| formula | functional | remark | adatom hop rate per path along the easy diffusion direction at 25 °C [s⁻¹] | adatom hop rate per path along the easy diffusion direction at 100 °C [s⁻¹] | adatom hop rate per path along the easy diffusion direction at 250 °C [s⁻¹] | adatom hop rate per path along the easy diffusion direction at 400 °C [s⁻¹] |
|---|---|---|---|---|---|---|
| a single Pd adatom on Cu(110) | transition-state theory on RPBE with r2SCAN+rVV10's prefactor | the same calculation in r2SCAN+rVV10 missed its lab check on barriers | 4.6e+06 | 6.3e+07 | 1.2e+09 | 6.5e+09 |